DFT results

When orthorhombic Ba1 Bi2 Ca1 Zn1 (Cmc21, #36) is calculated with DFT (r2SCAN), the lowest optical phonon at the zone centre (negative if imaginary) is 42.44 cm⁻¹.

We ran DFT-PBEsol on HgZn4Te5 (R3m) and found that its lowest optical phonon at the zone centre (negative if imaginary) is 20.86 cm⁻¹.

When orthorhombic Cu1 V3 (Cmmm, #65) is calculated with SevenNet-l3i5 (machine-learned potential), the lowest optical phonon at the zone centre (negative if imaginary) is 79.48 cm⁻¹.

We ran DFT-PBEsol on monoclinic MgCrO4 (magnesium chromate(VI)) (P21/c, #14) and found that its lowest optical phonon at the zone centre (negative if imaginary) is 10.02 cm⁻¹.

When CsCdP (P63/mmc) is calculated with DFT-PBEsol, the lowest optical phonon at the zone centre (negative if imaginary) is 41.72 cm⁻¹.

We ran AM05 on tetragonal In1 Sn1 (P4/mmm, #123) and found that its lowest optical phonon at the zone centre (negative if imaginary) is 25.56 cm⁻¹.

When rhombohedral F (elemental fluorine) (R-3m, #166) (at 6 GPa) is calculated with PBEsol+D3, the lowest optical phonon at the zone centre (negative if imaginary) is 58.06 cm⁻¹.

When rhombohedral Au2 In3 Sn1 (R3m, #160) is calculated with PET-OMAD-S (machine-learned potential), the lowest optical phonon at the zone centre (negative if imaginary) is 27.21 cm⁻¹.